DFT results

Kwant, on bands from HSE06 with spin-orbit coupling gives wurtzite-derived Mg$_{2}$SbN$_{3}$ (space group Cmc2$_{1}$) a peak forward tunneling current density of -4.6 log₁₀ of A/cm², a zero-bias tunneling resistance of 2.7 log₁₀ of Ω cm² and a tunneling current density at 0.3 V reverse bias of -1.55 log₁₀ of A/cm².